First-principles data

r2SCAN+rVV10//rev-vdW-DF2 gives the surface reaction CH₃I* → CH₃* + I* on aluminum-terminated D023-ZrAl₃(110) (remark: the same calculation in rev-vdW-DF2 missed its lab check) an activation barrier from the adsorbed reactant of 0.53 eV and an energy of the transition state relative to the gas-phase reactant of 0.01 eV.
DFT-r2SCAN predicts that V_O–2F complex near the interface of a-HfO₂ on a-SiO₂ (0.8 Å into the a-SiO₂ from interface 1) (remark: one site in one model; a nearby site is lower; a lower state of another sort isn't counted; not checked against measurements) has a binding energy (positive if bound) relative to 2 separate atoms of interstitial F 4.8 Å into the amorphous SiO2 (Fermi level at the VBM of amorphous HfO2) of 6.20 eV.